Task: estimate the transition-state theory on RPBE//r²SCAN+rVV10 result for the etch step (*O)2SiF(OH) + HF(g) + NH3(g) → (*O)SiF2(OH) + *OH + NH3(g) (HF breaking the Si-O back bond, with NH3 as the proton's relay) on SiO$_{2}$(0001) (α-quartz) with a surface hydroxyl density of 9.7 nm⁻² in the form of geminal silanols (1.44 nm² cell) (remark: r2SCAN+rVV10 missed its lab check on barriers; this method's largest rise lies between other states).
Answer: log10 of the rate constant of crossing the barrier in s⁻¹ (from the adsorbed state, 25 °C) -13.2, log10 of the rate constant of crossing the barrier in s⁻¹ (from the adsorbed state, 250 °C) -2.1 and log10 of the rate constant of crossing the barrier in s⁻¹ (from the adsorbed state, 600 °C) 3.8